First-principles data

## HgTl6Br8 in R-3
r2SCAN+rVV10 results
E(VB) − E(VB−1): 0.05 eV

## ZnCa2BaS4 in Cmcm
r2SCAN results
E(VB) − E(VB−1): 0.00 eV

## Be2LaNaH8 in P-3
r2SCAN results
E(VB) − E(VB−1): 0.00 eV

## TmBaCsCl6 in P-31c
r2SCAN+rVV10 results
E(VB) − E(VB−1): 0.00 eV

## K4OF2 in Pbam
r2SCAN results
E(VB) − E(VB−1): 0.00 eV

## CuMgScSe3 in Cmcm
r2SCAN results
E(VB) − E(VB−1): 0.05 eV

## Bi3SrO4Cl3 in I4mm
r2SCAN+rVV10 results
E(VB) − E(VB−1): 0.72 eV

## AlLiKRbF6 in R-3m
r2SCAN results
E(VB) − E(VB−1): 0.04 eV

## Sr5V2N6 in C2/c
r2SCAN results
E(VB) − E(VB−1): 0.00 eV

## C16H17NSi in P21/m
r2SCAN+rVV10 results
E(VB) − E(VB−1): 0.02 eV

## SrYCuTe2S in Cmcm
r2SCAN+rVV10 results
E(VB) − E(VB−1): 0.00 eV

## NpAuBi2O8 in P-1
r2SCAN results
E(VB) − E(VB−1): 0.47 eV

## ZnScInSe3 in Cmcm
r2SCAN+rVV10 results
E(VB) − E(VB−1): 0.56 eV

## C2H16N2Na4O16P4Zn in P-1
r2SCAN+rVV10 results
E(VB) − E(VB−1): 0.02 eV

## Tl3Y(BO3)2 in P-3m1
r2SCAN results
E(VB) − E(VB−1): 0.18 eV

## K2SeI2Br4 in I4/m
r2SCAN+rVV10 results
E(VB) − E(VB−1): 0.00 eV

## BeZnTe2 in P-4m2
r2SCAN+rVV10 results
E(VB) − E(VB−1): 0.00 eV

## ordered AlSb0.25As0.75 in P-43m
r2SCAN+rVV10 results
E(VB) − E(VB−1): 0.00 eV

## Mg2RhO5B in Pbam
r2SCAN results
E(VB) − E(VB−1): 0.00 eV

## C7H6N2 in P21
r2SCAN+rVV10 results
E(VB) − E(VB−1): 0.00 eV

## LaZnSbO in P4/nmm
r2SCAN results
E(VB) − E(VB−1): 0.00 eV

## Rb3PaS4 in Cmmm
r2SCAN+rVV10 results
E(VB) − E(VB−1): 0.33 eV

## UHg2PbO6 in R-3
r2SCAN results
E(VB) − E(VB−1): 0.52 eV

## Rb2PbO3 in Cmc21
r2SCAN results
E(VB) − E(VB−1): 0.00 eV